{"compound": "ordered Ni₃Sb₀.₈As₀.₂", "space_group": "No. 123", "method": "DFT (r2SCAN)", "average atomic basin volume of nickel from Bader analysis [Å³]": 11.1, "average atomic basin volume of antimony from Bader analysis [Å³]": 16.2, "average atomic basin volume of arsenic from Bader analysis [Å³]": 14.3}